Computed values

compound & system & theory & remark & infrared intensity per cell for polarization perpendicular to the surface [km/mol] \\
\hline
2×1-reconstructed (100) face of silicon with each row consisting of identically oriented OH–Si–Si–H dimers & band of the Hf-O stretch of O bonded to Hf and Si (mixed with the motion of the slab's own bonds; one mode per cell) at the reacting site after the step O-H* + Hf(NEtMe)4 → O-Hf(NEtMe)3* + HNEtMe, supercell cross-section 1.2 nm² & r2SCAN+rVV10 & not checked against measurements; this method's intensities are noisy on Si and Ge, and weak ones by twofold or more; the product may have lower forms & 8.3 \\
Q³ α-cristobalite SiO$_{2}$(101) surface (4.9 SiOH nm⁻²) & band of the rock of CH3 bonded to N (the 2nd highest in wavenumber of 3 such; one mode per cell) at the reacting site after the step O-H* + Mo(NtBu)2(NMe2)2 → O-Mo(NtBu)2(NMe2)* + HNMe2, supercell cross-section 1.6 nm² & r2SCAN+rVV10 & not checked against measurements; the product may have lower forms & 1.0 \\